Calculated properties

Compound & Space group & Case & Method & Cell volume per atom [A^3/atom] \\
\hline
Ti3MoRu4 & Pmmm & - & PET-MAD-S 1.6 (machine-learned potential) & 14.7 \\
monoclinic KLiSnS2 & #12 & at p = 3 GPa & PBEsol & 22.5 \\
rhombohedral LiScPb2O6 & #146 & +1.6% [11-20] uniaxial strain & PBEsol & 12.6 \\
HfScTi2P2 & P4mm & - & GAM & 15.6 \\